Computed values

[optB88-vdW//rev-vdW-DF2] elementary step chd* → cyclo[CH2CHCHCHCHCH]* + H* on Mo(110) with coadsorbed PF3 at 3.6 per nm², 1.12 nm² cell, chd: 1,3-cyclohexadiene (remark: the same calculation in rev-vdW-DF2 missed its lab check on clean surfaces' barriers; any barrier to entering the layer is left out): transition-state energy relative to the gas-phase reactant = -2.35 eV